Computed values

| Formula | Space group | Case | Theory | Remark | Enthalpy of formation [eV per atom] |
|---|---|---|---|---|---|
| Os2AuZn4Ga | R-3m, no. 166 | - | PET-OMAD-S (machine-learned potential) | - | 0.26 |
| Mo2RuCo | P3m1, no. 156 | - | LAK | doubtful: it includes the strain energy of another functional's geometry | 0.31 |
| Ru2CoAl3 | Pmmm, no. 47 | - | r2SCAN meta-GGA | doubtful: it includes the strain energy of another functional's geometry | -0.67 |
| AgCoGaF6 | P321, no. 150 | - | PBE+U | - | -2.32 |
| ordered AlAs0.5Sb0.5 | Cm, no. 8 | 44% unlike-species pairs, Cm ordering | r2SCAN meta-GGA | doubtful: it includes the strain energy of another functional's geometry | -0.41 |
| ordered Ta1.5Nb0.5C | P2/m, no. 10 | - | DFT (PBEsol) | - | -0.64 |
| ordered Al0.5Ga0.5Sb | P4/mmm, no. 123 | - | PBE+D3 | - | 0.03 |
| NbFe6Si6 | P6/mmm, no. 191 | - | vdW-DF-cx | doubtful: it includes the strain energy of another functional's geometry | -0.48 |